{"compound": "a-In-Zn-O (cation ratio In:Zn = 1:2)", "system": "O atom (bonded to 4 Zn at 1.95 to 2.02 Å), pristine structure from quench run 4", "method": "r2SCAN with semicore states", "remark": "such values missed their lab check; a learned potential made the glass", "quadrupole coupling C_Q of ¹⁷O [MHz]": -2.42}